tetragonal GaAg2Ca3 (P4/mmm) | DFT-LDA | formation energy: -0.39 eV per atom
Bi2Sn3As6 (Cm), In substituting for Sn (site 1 of 3), 1 in 9 | MS-PBEl (remark: doubtful: it includes the strain energy of another functional's geometry) | substitution energy: -0.01 eV
monoclinic TaZr3Se8 (C2/m), atomically thin sheet, layer count 1 | rVV10 | density of states within about 0.2 eV of the Fermi level: 0.335 states/eV per atom
(10-10)-oriented rhombohedral Cu3Pt3Ti2 surface (R32), 10.1-Å-thick slab | r2SCAN meta-GGA | work function: 4.43 eV
hexagonal GaCoU (P-62m), Hg_Ga defect, x_Hg = 11.1% | BEEF-vdW | density of states within about 0.4 eV of the Fermi level: 1.441 states/eV per atom | spin polarisation near the Fermi level: 47.50 % | net spin moment of the cell: 13.3 μB | largest spin moment on one atom: 1.815 μB
rhombohedral HfIn2MgO6 (R3), Ga_In defect (site 1 of 2), substitution level 1/8 | DFT (PBEsol) | substitution energy: -0.49 eV
Ti2V2AlN3 (P63/mmc) | SG4 | density of states within about 0.4 eV of the Fermi level: 0.543 states/eV per atom
orthorhombic Au5Pd5Sr2 (Pmmm), Ba_Sr defect (next to 6 Au and 12 Pd), substitution level 1/4 | r2SCAN+SOC | density of states within about 0.4 eV of the Fermi level: 0.431 states/eV per atom
Gd2TaNbO8 (P2) | r2SCAN meta-GGA | net magnetic moment: 1.17 μB per atom
orthorhombic SnSSe (Pccm) | rVV10 | formation energy: -0.28 eV per atom
orthorhombic Bi3LiO4At2 (Amm2) | HISS | calculated smallest direct gap: 2.689 eV | hole mass (harmonic mean over directions): 0.515 m_e
damiaoite (In2Pt), Cd_Pt defect, substitution level 1/8 | DFT (PBEsol) | substitution energy: 1.71 eV
rhombohedral Sc8Si3Te4Se (R-3m), neutral Te_Si defect, cell size N_atoms = 32 | r2SCAN+SOC | density of states within about 0.4 eV of the Fermi level: 0.404 states/eV per atom
(001)-oriented orthorhombic Ni3Ti2 surface (Cmcm), 4.3-Å-thick slab | MACE-MPA-0 (machine-learned potential) | surface energy: 1.58 J/m²
triclinic CrTlBF6 (P1) | HSE06 hybrid DFT | net magnetic moment: 0.44 μB per atom
monoclinic Bi2Ba4O (P2_1/m), neutral V_Bi defect (8-fold site), cell size N_atoms = 28 | DFT (PBEsol) (remark: doubtful: the moment doesn't fit the electron count, so bands are partly filled on this k-mesh) | net spin moment of the cell: 0.750 μB | largest spin moment on one atom: 0.015 μB
ZrPtNi2Pd2 (Imm2) | r2SCAN meta-GGA | elastic Debye temperature: 362.4 K
orthorhombic barium orthosilicate (Pnma), In_Si defect, substitution level 1/4 | r2SCAN meta-GGA | substitution energy: 8.44 eV
tetragonal Cu5Rh (P4/mmm) | r2SCAN meta-GGA | volume: 11.9 Å³ per atom
tetragonal Hf2Ge (I4/mcm), As_Ge defect, substitution level 1/8 | PBEsol+SOC | substitution energy: -0.51 eV
hexagonal InHf4N3 (P6_3/mmc), neutral H_i defect, 48-atom cell, μ_i = μ_i(pure element) | OFR2 (remark: doubtful: it includes the strain energy of another functional's geometry) | formation energy: 0.11 eV
triclinic Pb6TeSe3Br4 (P1) | DFT-LDA (remark: doubtful: it includes the strain energy of another functional's geometry) | energy of mixing from Pb3Te2Br2 and Pb3Se2Br2 in the C2/m structure: 3.774 meV/atom
RuPt (C2/m), Pd substituting for Pt, 1 in 18 | r2SCAN meta-GGA | density of states within about 0.4 eV of the Fermi level: 0.970 states/eV per atom
(001)-oriented monoclinic alumina surface (P2_1/c), 10.1-Å-thick slab | BLYP (remark: doubtful: it includes the strain energy of another functional's geometry) | surface energy: 1.05 J/m² [observed: Al2O3 (phase not stated): mean surface energy 0.905 J/m² (polycrystal)]